When aqueous [MoOF(OH)3(H2O)]⁻ (distorted octahedral, doublet) is calculated with ωB97M-V/SMD//B3LYP-D4 with no outer waters, the WBI(Mo–F) is 0.50, the Mo–oxo bond order (Wiberg) is 1.78, the smallest Mo–O(hydroxide) Wiberg bond index (WBI) is 0.64, the maximum Mo–OH Wiberg bond index is 0.67 and the Mo–O(H2O) WBI is 0.10.

We ran LAK with a full core hole on r2SCAN geometries on the mean spectrum of 8 random O atoms in amorphous In-Ga-Zn oxide (In:Ga:Zn = 3:2:1) (defect-free, quenched sample 1, 1 eV broadening, energy scale calibrated to ZnO's measured peak) (remark: not checked against measurements; a learned potential made the glass) and found that its peak absorption cross section at the oxygen K edge (1st peak out of 2) is 0.81 Mb and its X-ray absorption cross-section σ at the 2nd of 2 O K-edge peaks is 0.73 Mb.

When manganese at the symmetric [1-10] tilt boundary Σ3 (112) of fcc iridium (replacing Ir, 1.38 solute atoms per nm²) is calculated with r²SCAN, the smallest distance between an manganese atom and any iridium atom is 2.67 Å, the Q_Bader of solute Mn is 1.01 e, the expansion normal to the boundary relative to the clean boundary is -0.01 Å and the magnetic moment at the Mn solute site is 3.45 Bohr magnetons.

We ran r²SCAN on S migration by the interstitial mechanism in Ti2N [P42/mnm] (at rest S takes a site of N and pushes that atom out) (remark: not checked against measurements; the lowest interstitial has a host atom off its site, which may take a high barrier to reach; in the undisturbed crystal it would dissolve less, bind to vacancies more strongly and perhaps move faster; reaching this path from the most stable site may cost more) and found that its activation barrier for 3D migration neglecting zero-point vibrational energy is 2.83 eV and its ZPE-corrected migration barrier for 3D diffusion is 2.81 eV.

When the Sn-H pair (Sn_Si–H_i) in alpha-quartz SiO2 [P3221] (net magnetization 1 μB (q = 0), 0 μB (q = -1)) is calculated with HISS (remark: it has rearranged away from the named sites; the carrier changes its orbital on the way; such barriers missed their lab check, and real ones can be far lower), the ΔEb for e⁻ capture (Marcus), initial charge state 0 is 0.62 eV and the Marcus-theory energy barrier to hole capture, initial charge -1 is 1.65 eV.

When an O vacancy with added NH near the interface of SiO2 on the polar faces of 4H-SiC (model 3) (0.8 Å into the amorphous SiO2 from interface 1, the Si face (0001) of 4H-SiC against SiO2) is calculated with HISS (remark: one site in one model; one charge is only metastable; the passivant doesn't stay bonded at the defect; the same calculation in HSE06 missed its lab check), the Et − Ev (0/-2), 4H-SiC is 3.91 eV.

We ran HSE06 + a hydrogenic model with r2SCAN's band mass on Bi incorporated on the Te sublattice (Bi_Te) in rhombohedral Sb2Te3 [R-3m] (6c Wyckoff site, 3 Sb neighbors, mean distance 3.00 Å) (remark: an unsure finite-size correction; spin-orbit coupling matters here, and is left out; this method missed its lab check) and found that its acceptor ionization energy (0/-) is 0.00 eV and its (0/-) defect level below the bottom of the conduction band is 0.47 eV.

We ran r2SCAN ΔSCF on the Cd-O pair (Cd_In–O_P) in zinc blende InP (charge 0, atom: P with 3 In at 2.53 to 2.56 Å and 1 Cd at 2.54 Å, 2.5 Å from the defect) (remark: such values missed their lab check, which had only other elements; HSE06 may give another structure; one k-point can split like atoms by about 0.3 eV) and found that its ΔEB(P 2p) relative to the perfect crystal is -0.22 eV, its initial-state term of ΔEB(P 2p) (defective minus perfect crystal) is -0.22 eV and its final-state contribution to the P 2p core-level shift relative to the perfect crystal is 0.00 eV.

We ran harmonic transition-state theory on r2SCAN+rVV10//rev-vdW-DF2 on transfer of H from adsorbed Mo((CH3)3CN)2Cl2 to the surface, giving Mo(CH3C(CH2)(CH3)N)((CH3)3CN)Cl2* and H*, on Mo(110) carrying 6.8 Cl per nm² (A = 1.75 nm²) (remark: the same calculation in rev-vdW-DF2 missed its lab check on clean surfaces' barriers; may be too fast, as any rise to the separated fragments isn't counted) and found that its log10(reaction probability per collision from the gas) at 300 °C, site blocking by the layer ignored is 0.0.

When iron-doped 2H-MoSe2 (P63/mmc) at a doping level of 6.7×10²⁰ atoms/cm³ (4.17% Mo-site substitution) (bulk layered crystal, periodic neutral dopants, undoped r2SCAN+rVV10 lattice, site symmetry mm2, no SOC) is calculated with LAK on r2SCAN+rVV10 geometries (remark: not checked against measurements; another form is close in energy, and other methods may prefer it; other states lie between the host-like edges), the calculated Δ(EC − EV) on doping for the host-like band edges is -0.017 eV.

When an extra Ag atom in amorphous Si2N2O (charge +1, mean over cells) is calculated with r²SCAN (remark: not checked against measurements; a learned potential made the glass; the guest binds to a flaw of the glass in some cells), the migration barrier over 10 Å from the lowest-energy site is 2.37 eV.

When an Au interstitial (Au_i) in α-Al2O3 (most stable configuration of each charge state) is calculated with DD-r2SCAN (remark: not checked against measurements), the relaxation volume for q = +1, EF at the VBM is 23.5 Å³, the charge-state +1 relaxation volume, Fermi level pinned to the conduction band edge is 31.5 Å³, the strain derivative of the defect formation energy, dE_f/dε, for biaxial tension in the (001) plane, q = +1, EF at the VBM is -406 meV/%, the strain sensitivity of the defect formation energy under [100] uniaxial tensile stress, signed minimum over orientations (q = +1, Fermi level at VBM) is -173 meV/% and the upper limit over orientations of the formation energy vs. tensile strain slope, uniaxial stress along [100], charge +1, Fermi energy at the valence band edge is -126 meV/%.

When the Si-Si pair (Si_Ga–Si_Ga) in cubic GaP (charge 0, atom: P with 2 Si at 2.25 to 2.28 Å and 2 Ga at 2.39 Å, 2.3 Å from the defect) is calculated with r2SCAN ΔSCF (remark: such values missed their lab check, which had only other elements; one k-point can split like atoms by about 0.3 eV), the ΔEB(P 2p) relative to the perfect crystal is 0.28 eV, the initial-state term of ΔEB(P 2p) (defective minus perfect crystal) is 0.35 eV and the final-state contribution to the P 2p core-level shift relative to the perfect crystal is -0.07 eV.

We ran rev-vdW-DF2 on the band of the torsion of CH3 bonded to three Ru (mixed with the rock of CH3 bonded to three Ru; 3 modes per cell) at the reacting site after the step AlMe2* → AlMe* + Me* (earlier: AlMe3 monomer dissociates at its bond to Me) on clean Ru(0001) surface (simulation cell of 1.0 nm²) (remark: not checked against measurements; one Me had left the Al atom beforehand, which the equation doesn't show; the product may have lower forms) and found that its infrared band strength per cell for out-of-plane polarisation is 0.0 km/mol.

When non-polar orthorhombic HfO2 (space group Pbcn) co-doped with 6.25 cat.% La and 6.25 cat.% Nb (polar-phase (001) in-plane lattice, ε∥ = 0%, this phase in its lowest-energy epitaxial orientation, single quasirandom Hf28La2Nb2O64 supercell) is calculated with r2SCAN+rVV10, the average Bader charge of La is 2.18 e, the average Bader charge of Hf is 2.74 e, the average Bader charge of Nb is 2.89 e and the average Bader charge of O is -1.36 e.

We ran r2SCAN+rVV10 on the band of the in-plane vibration of H bonded to three Rh (the lower in wavenumber of 2 such; one mode per cell) at the reacting site before the step F* + H* → HF (earlier: HF dissociates at a bond to H) on clean Rh(111) surface (simulation cell of 1.0 nm²) (remark: such values missed their lab check in r2SCAN+rVV10) and found that its harmonic wavenumber is 745 cm⁻¹ and its ν̃_harm with H replaced by ²H is 527 cm⁻¹.